| Compound | Space group | Case | Method | Binding energy of the lowest direct exciton [eV] | Energy of the lowest bright exciton [eV] |
|---|---|---|---|---|---|
| (010)-oriented Cd1 Mg1 S1 Se1 surface | Pmc2_1 | 7.2 Å thick | HSE06+BSE | 0.832 | 2.113 |